{"compound": "AlRu₇", "space_group": "Fm-3m", "method": "SevenNet-0 (machine-learned potential)", "volume [Å³ per atom]": 13.8}
{"compound": "VS₂H", "space_group": "R3m", "system": "+1% uniaxial strain parallel to [1-100]", "method": "rVV10", "volume [Å³ per atom]": 13.7}